According to DFT (r2SCAN), manganese substituting for nickel in L12-ordered NiPt3 (1 in 8) has a mean density of states in a window of roughly ±0.4 eV centred on EF of 1.112 states/eV per atom, a degree of spin polarisation around EF of -35.35 % and a maximum site-projected spin moment of 3.975 Bohr magnetons.
At the DFT (PBEsol) level, InAuSb2 (indium gold antimonide) (P3m1, No. 156) shows an a of 4.277 Å, a lattice parameter c of 7.818 Å, a crystal density of 7.443 g/cc, an average nearest-neighbour interatomic distance of 2.694 Å and a minimum distance between any two atoms of 2.649 Å.